crystal	symmetry	theory	result
CsAuAl<sub>2</sub>Te<sub>4</sub>	C2/c, monoclinic	DFT-r2SCAN	E<sub>form</sub> -0.64 eV/atom
Bi<sub>2</sub>OF<sub>4</sub>	P2<sub>1</sub>/m, monoclinic	DFT-HSE06	calculated direct band gap 5.24 eV
Ta<sub>2</sub>Nb<sub>2</sub>C<sub>3</sub>S<sub>2</sub>	R3m, rhombohedral	r²SCAN+D4	E<sub>form</sub> -0.87 eV/atom
La<sub>3</sub>Ag<sub>3</sub>Sb<sub>4</sub>	I-43d, cubic	a learned potential, Reuss's bound at 300 K, on a structure that the potential relaxed and DFT didn't	K<sub>R</sub> (300 K, MLIP) 73.4 GPa